## fluorite CdF2 in Fm-3m, no. 225
HSE06@PBE results
theoretical VBM–CBM gap: 4.94 eV
experiment: band gap 8.0 eV (approximate value)

## Cs2NaLaCl6 in P4/mmm, at 8 GPa
SCAN results
theoretical VBM–CBM gap: 4.25 eV

## SiGe in P3m1, no. 156
LDA results
theoretical VBM–CBM gap: 0.32 eV
experiment: Si0.5Ge0.5 (alloy, amorphous): optical gap 1.43 eV (film, hydrogenated a-Si,Ge:H, about 50 at.% Ge, magnetron sputtered, Tauc plot)

## B4N3P in Cm, no. 8, [010]–[100] shear strain: +3.6%
TPSS results
theoretical VBM–CBM gap: 1.50 eV

## Sn3Ge3N8 in Imm2, no. 44
PBEsol results
theoretical VBM–CBM gap: 0.49 eV

## aluminum titanium carbide (Al3Ti3C4) in P3m1, no. 156, in the unit cell of Hf3Ti3C4
PBEsol results
theoretical VBM–CBM gap: 0.00 eV

## strontium lead zirconium oxide (Sr2PbZrO6) in Fm-3m, no. 225, under 5 GPa
HSE06@PBE results
theoretical VBM–CBM gap: 4.68 eV

## GaAlPSb in R3m
HSE06@PBE results
theoretical VBM–CBM gap: 0.89 eV

## LiCoNbO4 in P4322
PBEsol results
theoretical VBM–CBM gap: 0.00 eV

## Ag9In2Sn in P-3m1
WC results
theoretical VBM–CBM gap: 0.00 eV

## yttrium scandium gallium nitride (YScGa2N4) in R-3m, no. 166
r²SCAN results
theoretical VBM–CBM gap: 1.12 eV

## ZrTi3O8 in Cm, +2.4% biaxial strain in the (100) plane, other dimensions held
PBE results
theoretical VBM–CBM gap: 2.69 eV

## molybdenum tungsten oxide (MoWO6) in P4mm, no. 99, -1.2% uniaxial strain parallel to [110]
HSE06@PBE results
remark: doubtful: the cells may differ in a second way, such as a distortion that only some of them made, so their differences needn't come from the stated change
theoretical VBM–CBM gap: 1.36 eV

## NaCsGeBr6 in F-43m, no. 216
HSE06@PBE results
theoretical VBM–CBM gap: 1.21 eV

## GeSi5 in C2/m
GFN1-xTB (tight binding) results
theoretical VBM–CBM gap: 0.49 eV

## GaAl2AsSb2 in Pm
SCAN results
theoretical VBM–CBM gap: 0.57 eV